[r2SCAN] monoclinic CsHTe in P21/m: atomic volume = 40 Å^3/atom
[rVV10] tetragonal antiperovskite Li2HOCl: calculated bandgap = 5.1 eV
[r²SCAN+D3(BJ)-ATM] YLuH4 in P4/mmm, 1 + 1 superlattice: density of states within about 0.4 eV of the Fermi energy = 0.199 states/eV per atom, intraband plasma frequency ω_p (isotropic average) = 4.898 eV, basal-plane Drude plasma energy ħω_p = 4.892 eV, c-axis Drude plasma frequency = 4.910 eV, ρ_0λ averaged over transport directions = 14.73 10⁻¹⁶ Ω m², (ρλ)_ab = 14.60 10⁻¹⁶ Ω m²
[r2SCAN] rhombohedral ordered Ga0.6Al0.4As in R3m (remark: doubtful: two programs disagree under PBEsol): c-axis lattice thermal conductivity at 300 K = 26.22 W/m·K
[r²SCAN+SOC] triclinic ZnCd5S4Te2 in P1: atomic volume = 27 Å^3/atom
[HSE06] orthorhombic Nb5Pt3 in Cmmm: density of states within about 0.2 eV of the Fermi energy = 0.582 states/eV per atom
[HSE06] CsRbS in P42/mmc: calculated bandgap = 2.7 eV
[r2SCAN] tetragonal LaPd2Au4 in I4/mmm: density of states within about 0.2 eV of the Fermi energy = 0.367 states/eV per atom
[HSE06] Pb4Cd2Se5Te in P-3m1 (remark: doubtful: it includes the strain energy of another functional's geometry): formation enthalpy = -0.6 eV atom⁻¹
[vdW-DF2] InGeTe2 in R-3m: formation enthalpy = -0.2 eV atom⁻¹
[r2SCAN] triclinic K3ZnF6 in P-1: formation enthalpy = -2.6 eV atom⁻¹
[SOGGA11] rhombohedral CaCdPH in R-3m: atomic volume = 20 Å^3/atom
[HSE06] tetragonal TeSe2 in P41212: calculated direct band gap = 1.481 eV
[AM05] SnO2 in C2/m: minimum optical phonon frequency ω_min at the Γ point (imaginary modes negative) = 84.83 cm-1
[HSEsol] BaAlSiN3 in P21: incompressibility = 173 GPa
[PBEsol] tetragonal ordered MgSe0.5Te0.5 in I-42d, (100) plane strained biaxially by +0.75%: calculated bandgap = 2.2 eV
[MACE-MPA-0 (machine-learned potential)] LuCuOS in R-3m: formation enthalpy = -2.1 eV atom⁻¹
[r2SCAN] cubic ScNi in Pm-3m: electrical resistivity at 300 K = 8 uOhm cm
[LDA] gamma′-Ni4N, (001) plane strained biaxially by -2.4%: atomic volume = 9 Å^3/atom
[r²SCAN+rVV10] BiSb3Se4Te2 in R3m: formation enthalpy = -0.2 eV atom⁻¹
[PET-OMat-S (machine-learned potential)] orthorhombic CoCuPt8 in Cmmm: minimum optical phonon frequency ω_min at the Γ point (imaginary modes negative) = 58.54 cm-1
[B1WC] tetragonal TaP in I41md, -1.6% uniaxial deformation along [110]: total energy per atom referenced to zero strain = 6.141 meV per atom, longitudinal stress in uniaxial tension (+) or compression (−) = -7.673 GPa
[PET-MAD-S 1.6 (machine-learned potential)] tetragonal Sr2GeO4 in I4/mmm, (001) plane strained biaxially by +2%: total energy per atom referenced to zero strain = 6.608 meV per atom, half-trace of the in-plane stress tensor (compression negative) = 3.931 GPa
[PET-OMat-S (machine-learned potential)] BaAl2O4 in C2, -3.6% uniaxial strain along [001], other dimensions held: total energy per atom referenced to zero strain = 12.98 meV per atom, longitudinal stress in uniaxial tension (+) or compression (−) = -5.691 GPa